compound, space group, system, functional, remark, surface energy [J/m²]
AgCu9, C2/m, "(010) surface, 5.4 Å film", HSE, doubtful: it includes the strain energy of another functional's geometry, 1.3